Simulation summary

AlAs in F-43m, aluminum recoil atom, 4-fold coordinated by As, 144 atoms in the cell, 0 K, knock-on direction ≈3° from [111] and 3° from an outward bond vector, As atom 2.5 Å ahead and 0.1 Å off that line, one run with recoil energy 24.8 eV
functional: r²SCAN molecular dynamics
potential energy increase ΔU with respect to the ideal lattice after 409.22 fs: 16.19 eV
potential energy increase ΔU with respect to the ideal lattice after 608.88 fs: 15.67 eV

BN, recoiling N atom, hexagonal BN structure, bonded to 3 B, 192-atom cell at 0 K, at r2SCAN+rVV10's lattice, kicked about 3° off [11-20], 33° from pointing at a bonded neighbour, on a line that passes 0.1 Å from the N atom 2.5 Å ahead, one trajectory after a recoil of 32.6 eV
functional: RPBE on r²SCAN geometries
remark: not checked against measurements
trajectory maximum of E_pot − E_pot(perfect crystal): 24.04 eV

GaSb in F-43m, gallium recoil atom, primary knock-on atom with 4 bonds to Sb, initial kinetic energy 11.9 eV, directed along [1 1 0.17], 28° from head-on with a bonded neighbor, aimed 0.5 Å wide of the Ga atom 4.3 Å ahead, one 144-atom simulation at 0 K
functional: PBEsol on r²SCAN geometries
remark: not checked against measurements
trajectory maximum of E_pot − E_pot(perfect crystal): 8.37 eV

WSe2, recoiling Se atom, 2H polytype, bonded to 3 W, 150-atom cell at 0 K, at r2SCAN+rVV10's lattice, kicked about 3° off [0001], 47° from pointing at a bonded neighbour, on a line that passes 0.2 Å from the Se atom 3.3 Å ahead, one trajectory after a recoil of 42.8 eV
functional: DFT-r2SCAN
remark: not checked against measurements
trajectory maximum of E_pot − E_pot(perfect crystal): 32.88 eV

SiC in P63mc, recoiling Si atom, 4H polytype, on one of the polytype's inequivalent sites, bonded to 4 C, 192-atom cell at 0 K, kicked about 3° off [000-1], 68° from pointing at a bonded neighbour, on a line that passes 0.2 Å from the C atom 3.1 Å ahead, one trajectory after a recoil of 42.8 eV
functional: r²SCAN molecular dynamics
potential energy increase ΔU with respect to the ideal lattice after 413.72 fs: 14.17 eV

AlF₃, fluorine recoil atom, α-AlF₃, CN 2 (Al), 176-atom box at 0 K, [-0.58 -0.37 0.94 1] recoil 82° from the nearest neighbour bond, impact parameter 0.9 Å on the F atom 2.8 Å away along the path, one trajectory, PKA energy 18.8 eV
functional: PBEsol on r²SCAN geometries
remark: not checked against measurements
trajectory maximum of E_pot − E_pot(perfect crystal): 12.25 eV

Si2N2O, recoiling Si atom, sinoite structure, axes c < b < a, bonded to 3 N and 1 O, 200-atom cell at 0 K, kicked about 3° off the line of one of its bonds, towards that neighbour, 3° from pointing at a bonded neighbour, 97° from the c axis, on a line that passes 0.1 Å from the O atom 1.6 Å ahead, one trajectory after a recoil of 32.6 eV
functional: r²SCAN molecular dynamics
potential energy increase ΔU with respect to the ideal lattice after 37.39 fs: 22.46 eV
potential energy increase ΔU with respect to the ideal lattice after 56.9 fs: 23.50 eV
potential energy increase ΔU with respect to the ideal lattice after 82 fs: 22.39 eV
potential energy increase ΔU with respect to the ideal lattice after 123.86 fs: 20.95 eV
potential energy increase ΔU with respect to the ideal lattice after 184.96 fs: 17.97 eV
potential energy increase ΔU with respect to the ideal lattice after 276.7 fs: 15.62 eV

Sb₂Te₃, tellurium recoil atom, tetradymite, 3 Sb neighbours, 140 atoms, 0 K, r2SCAN+rVV10 lattice, kick ~3° from a bond line, directed away from the bonded atom, 86° off the nearest bond, θ = 122° from c, impact parameter 1.2 Å at the Te atom 3.7 Å downstream, one simulation after a 11.9 eV kick
functional: RPBE on r²SCAN geometries
remark: not checked against measurements
trajectory maximum of E_pot − E_pot(perfect crystal): 8.92 eV